{"formula": "RbIn2Te4", "sg": "P-1", "xc": "r2SCAN+rVV10", "mean specific surface energy of the Wulff polyhedron [J m⁻²]": 0.20, "Wulff area fraction of the main facet family [%]": 26, "degree of flatness of the equilibrium particle shape": 1.21, "elongation of the equilibrium crystal shape": 2.06, "sphericity of the Wulff shape": 0.84, "nanoparticle formation energy (size 5 nm) [eV atom⁻¹]": -0.511}
{"formula": "CuSe", "sg": "Pbca", "xc": "the study of doping limits (r2SCAN+rVV10, against HSE06's band edges)", "p-type doping limit relative to the valence band maximum [eV]": -1.52}
{"formula": "Ba4InC6H4", "sg": "P-3m1", "xc": "r2SCAN+rVV10", "remark": "the magnetic order is undecided", "maximum atomic magnetic moment μ_max [Bohr magnetons]": 0.15, "magnetisation μ_0M [T]": 0.02, "magnitude of the spin polarization at the Fermi level [%]": 27, "energy of the lowest non-ferromagnetic order relative to the ferromagnetic state [meV per magnetic atom]": 0.0}
{"formula": "ZnAl3GeN5", "sg": "P21", "xc": "DFT (r2SCAN)", "G [GPa]": 120, "tensile modulus [GPa]": 301}
{"formula": "CuGa2O2(PO4)", "sg": "C2", "xc": "hybrid DFT (HSE06)", "net spin moment [μB/atom]": 0.00}
{"formula": "ScTaO4", "sg": "P21/c", "xc": "DFT (r2SCAN)", "G [GPa]": 100, "tensile modulus [GPa]": 257}
{"formula": "LiRh4InGa4", "sg": "P4/m", "xc": "r2SCAN+rVV10", "net spin moment [μB/atom]": 0.00}
{"formula": "Li6Gd2UN6", "sg": "P-31m", "case": "Vac_N^0 center", "xc": "DFT (r2SCAN)", "change in net magnetic moment per vacancy [Bohr magnetons]": 1}
{"formula": "spinel CuIn5S8", "xc": "DFT (r2SCAN)", "G [GPa]": 29, "tensile modulus [GPa]": 77}
{"formula": "(001)-oriented NdOCl surface", "sg": "P4/nmm", "case": "sites: 1", "xc": "RPA, on RPBE's structures", "adsorption energy of NH3 in the random phase approximation [eV]": -0.95}
{"formula": "(001)-oriented V2RuPd surface", "sg": "P4/nmm", "xc": "DFT (r2SCAN)", "remark": "on (001), next to Pd", "kinetic barrier to dissociative adsorption of H2O gas with the r2SCAN meta-GGA [eV]": 0.87, "DFT-r2SCAN reaction barrier for H2O dissociation from the adsorbed molecular precursor [eV]": 1.19, "transition-state energy E_TS for dissociative adsorption of H2O (r²SCAN) [eV]": 0.87}
{"formula": "Tl2ZnSnS4", "sg": "I-42m", "xc": "hybrid DFT (HSE06)", "computed band gap [eV]": 1.36}
{"formula": "La12UIr5O36", "sg": "P-1", "xc": "DFT (r2SCAN)", "G [GPa]": 33, "tensile modulus [GPa]": 86}
{"formula": "TiTc2Al", "sg": "Fm-3m", "xc": "DFT (r2SCAN)", "volume [Å³/atom]": 14.3}
{"formula": "CdZn3O4", "sg": "Pmn21", "xc": "DFT (r2SCAN)", "volume [Å³/atom]": 12.8}
{"formula": "(10-11)-oriented Ca3Si2Te6 surface", "sg": "P-31c", "xc": "DFT (r2SCAN)", "surface energy σ [J m⁻²]": 0.51}